{"formula": "HgCd4S2Te3", "sg": "Cm", "xc": "SCAN0", "calculated Eg^dir [eV]": 1.753}